| Crystal | System | Theory | Remark | He projectile depth at deepest penetration (from the topmost host atom, positive downward) [Å] | Shortest distance reached between the projectile and any tungsten atom [Å] | Highest recoil energy among the slab's tungsten atoms [eV] |
|---|---|---|---|---|---|---|
| bare W(100) | one impact of a neutral 8 eV He atom, incident along the normal, on a line that passes 1.45 Å from W at the top and 1.70 Å from W at the top, slab at 0 K | r²SCAN molecular dynamics | one trajectory, not a mean | 0.10 | 1.48 | 0.23 |